LDA predicts that neutral v(Cl) in bromine(I) chloride (BrCl) (Cmcm, no. 63) (calculated in a cell of 32 atoms) (remark: doubtful: the run may have ended in a false, metastable or unconverged electronic or spin state) has a total magnetic moment per cell of 0.048 μB and a maximum local spin moment of 0.007 μB.

r2SCAN predicts that S substituting for Cl in Cs2CaCl2I2 (I4/mmm) (1 in 10) has a total magnetic moment per cell of 1 μB and a maximum local spin moment of 0.684 μB.

GAM predicts that neutral As(i) in TlMnAsI6 (P312, no. 149) (calculated in a cell of 27 atoms) has a total magnetic moment per cell of 14 μB and a maximum local spin moment of 4.465 μB.

MGGAC gives vanadium on the Zr site in Na2ZrTeO6 (R-3, no. 148) (sublattice concentration 1/4) a total magnetic moment per cell of 1.001 μB and a maximum local spin moment of 1.070 μB.